First-principles data

Crystal & Case & Theory & Remark & Result \\
\hline
gas-phase dissociative electron attachment e⁻ + InF3(NCMe) → InF3⁻ + MeCN & NCMe: acetonitrile & PBE0-D3(BJ)//ωB97X-D3(BJ) & not checked against measurements & 0 K thermochemical threshold energy -1.38 eV \\
a-SiO$_2$ with OH coverage of 4.1 nm⁻² & Ta atom (in a molecule with no bond to the surface; bonded to 5 N) of intact adsorbed Ta(NMe2)5, adsorption density 0.69 nm⁻² & PBEsol ΔSCF on r2SCAN+rVV10 geometries & its lab check passed, but had no case like this; one small patch, and a learned potential made the glass; the surface is metastable, as it has a lower form; its calibration, in a metal, may not carry over; at best metastable, as a reacted form is lower; less sure for a transition metal in a compound & Ta 4f7/2 core-level binding energy (CLBE, from the surface's pre-adsorption vacuum level, aligned to one measured peak) 28.94 eV \\
NO on the (111) surface of copper & - & rev-vdW-DF2 & - & minimum adsorbate–surface N–Cu distance 1.99 Å; intramolecular N–O bond length of the adsorbed species 1.21 Å \\
reaction Ti(N(CH3)2)2Cl2* + Si* → Ti(N(CH3)2)2Cl* + SiCl* on Si-terminated C54-TiSi2(111) & - & harmonic transition-state theory on rev-vdW-DF2 & this method missed its lab check on barriers; the barrier may be too low, as DFT didn't follow the whole path & log10 of the backward rate constant in site⁻¹ s⁻¹ at 300 °C and unit coverages 9.2 \\
(Zn, Si) co-doped layered hexagonal AlN with 8.33% Zn and 8.33% Si on the cation sites, layers held flat & epitaxially strained to the (0001) plane of the wurtzite phase at 0% biaxial strain, single Al$_{40}$Zn$_4$Si$_4$N$_{48}$ SQS & r2SCAN+rVV10 & not checked against measurements & energy relative to the wurtzite film 456.0 meV per formula unit \\
surface reaction cyclo[CH$_2$CH$_2$CH$_2$CHCHCH](ads) → chd(ads) + H(ads) on Ru(10$\bar{1}$5) & chd: 1,3-cyclohexadiene & harmonic transition-state theory on RPBE//rev-vdW-DF2 & - & log₁₀ of the forward rate constant k$_f$ (s⁻¹) at 200 °C 11.2; log₁₀ of the forward rate constant k$_f$ (s⁻¹) at 300 °C 11.5; log₁₀ of the forward rate constant k$_f$ (s⁻¹) at 400 °C 11.8; log10 of the backward rate constant in site⁻¹ s⁻¹ at 300 °C and unit coverages 7.4 \\
gaseous PdI & name: palladium monoiodide & B2GP-PLYP-D3(BJ)//ωB97X-D3(BJ) & not checked against measurements; includes a large, rough spin-orbit shift & vertical IP 8.69 eV; AEA 2.36 eV \\
sapphire (Al$_2$O$_3$) & Fe at the Al position (Fe$_{\mathrm{Al}}$), charge +2, spin 3/2, about C3 symmetry, nucleus: O with 4 Al at 1.84 to 2.00 Å, 3.51 Å from the atom with the most spin, mean of 3 alike & HSE06 & - & ¹⁷O A$_{iso}$ -0.71 MHz; ¹⁷O dipolar hyperfine coupling T (A∥ = a$_{iso}$ + 2T) -0.51 MHz; ¹⁷O nuclear quadrupole coupling e²Qq/h 2.40 MHz; η$_{EFG}$ 0.54; spin density integrated over the atom's Voronoi cell 0.005 electrons; spin-up minus spin-down p occupation in the atom's PAW sphere 0.005 electrons \\